Calculated properties

Calculations on Cd2HgZn3Te6 (#156) with vdW-DF-C09 yield a volume per atom of 30.9 Å³ per atom.
With rVV10, we obtain for LuBr2Cl (#1) a calculated band gap of 3.88 eV.
With DFT-PBEsol, we obtain for BaSrZnN2 (I4mm) a bulk modulus B0 of 64 GPa.
Calculations on B1 BaSe with DFT-PBEsol yield an average ε∞ of 5.492, a long-wavelength refractive index n∞ averaged over polarisation directions of 2.344 and a linear birefringence (e-ray index minus o-ray index) of 0.000. Experimentally, BaSe (Fm-3m) has an electronic permittivity of 4.97 (rock-salt) and a refractive index of 2.268 (cubic, at 589 nm, 298 K).